First-principles data

Calculations on the reaction CH2CHCHO* → CH2CHCO* + H* on Ru(0001) with r2SCAN+rVV10//rev-vdW-DF2 (remark: the same calculation in rev-vdW-DF2 missed its lab check) yield a transition-state energy relative to the adsorbed reactant of 0.15 eV and an E<sub>TS</sub> relative to the gas-phase reactant of -2.70 eV.
Calculations on one H2 molecule in non-crystalline Ga<sub>2</sub>O<sub>3</sub> (deepest energy well in a single cell, centered 2.41 Å from the closest atom of the undisturbed matrix, with a closest contact of 2.16 Å between H and O) with r2SCAN+rVV10 (remark: not checked against measurements; a learned potential made the glass; for the intact gas, which may also react with the glass) yield an E(host + dissolved gas) − E(host) − E(free gas) of 0.06 eV and a zero-point correction to the dissolution energy of 0.13 eV.